Simulation summary

stibioclaudetite (SbAsO3) | r2SCAN+D4 | exfoliation energy: 21.0 meV/Å² | depth of a free layer's highest filled level below the vacuum's: 6.246 eV | net moment of a free layer: 0 μB per nm² | calculated excess of a free layer's least direct gap over its band gap: 0.12 eV | calculated excess of a free layer's band gap over the crystal's: 0.66 eV
Ag2GeSeS2 [Cmc2_1] | DD-RSH-CAM with spin-orbit coupling | calculated excess of the least direct gap over the band gap by DD-RSH-CAM: 0.00 eV
La2NiS [Cmcm] | r2SCAN+rVV10 | shear modulus: 24 GPa | Young's modulus: 64 GPa
NaSmCoWO6 (001) surface [P2_1] | r2SCAN+U+rVV10 (remark: 4f levels left out) | ionization energy: 4.80 eV
Pu2In3Bi3 [Pmmm] | r²SCAN | volume: 27.7 Å³/atom
BaNi2Si2 [Cmcm] | r²SCAN | density: 5.23 g/cm³ | energy above competing phases: -36 meV/atom | cohesive energy: 4.73 eV/atom | states at Fermi level: 0.31 per eV per atom
Tl2SnSe4 [Ama2] | r²SCAN | volume: 33.1 Å³/atom
Fe5Ir [Cmmm], (130) surface | r²SCAN | surface energy: 2.65 J/m2
Sr24Ca7ZnO32 [R3m] | PBE0 | calculated band gap: 5.26 eV
EuGe2-type calcium disilicide (01-11) surface | BEEF-vdW, on RPBE's structures | adsorption energy of H by BEEF-vdW: -0.35 eV | adsorption energy of CO by BEEF-vdW: -0.47 eV | adsorption energy of H less that of CO by BEEF-vdW: 0.12 eV
Er2MgTe4 [Fd-3m] | r2SCAN+rVV10 | density: 6.07 g/cm³ | energy above competing phases: 10 meV/atom
K2CdSnO4 [P2/c] | r2SCAN+rVV10 | net magnetic moment: 0.00 μB/atom
Ca3(TeO3)2Br2 [C2/m] | r2SCAN+U, scaled to measurement | energy of Mn²⁺'s emission from r2SCAN+U: 1.92 eV
YCI [C2/m] | r2SCAN+rVV10 | density: 5.12 g/cm³ | energy above competing phases: -17 meV/atom | cohesive energy: 5.55 eV/atom | states at Fermi level: 0.33 per eV per atom
ScCd3 [P6_3/mmc] | r²SCAN | mean energy of a set of vacancies: 1.02 eV
YCo8O4(PO4)3F4 [P1] | r2SCAN+U | volume: 11.4 Å³/atom
W3I7 [P2_1/c] | r²SCAN | net magnetic moment: 0.00 μB/atom
Hf3Si2 [P4/mbm] | r²SCAN | elongation of the equilibrium shape: 1 | flatness of the equilibrium shape: 1.02 | share of the equilibrium shape on its main form of face: 42 % | mean surface energy of the equilibrium shape: 2.19 J/m² | formation energy of a 5 nm particle: -0.539 eV per atom | sphericity of the equilibrium shape: 0.96
Cd4BeS5 [I-4] | r2SCAN, averaged at 300 K, over all directions | mean hole mass: 1.01 mₑ
Ba2GdCu2CoO7 [Pmmm] | r2SCAN+U | largest atomic moment: 6.89 μB | magnetisation: 0.00 T | lead of parallel spins over the best other order: -16 meV per magnetic atom
AgMgGaTe3 [Cm] | HSE | calculated least direct gap: 1.09 eV | calculated band gap with spin-orbit coupling: 0.97 eV
ordered AgGaSe0.5S1.5 [C2] | G0W0@r2SCAN (with r2SCAN's spin-orbit coupling added) | calculated least direct gap by G0W0 with spin-orbit coupling: 2.10 eV | calculated excess of the least direct gap over the band gap by G0W0 with spin-orbit coupling: 0.00 eV
Ti4Cd2N [Fd-3m] | r²SCAN | shear modulus: 57 GPa | Young's modulus: 151 GPa
Ti9C2N4 (11-22) surface [P-3c1] | GGA-PBEsol | work function: 3.65 eV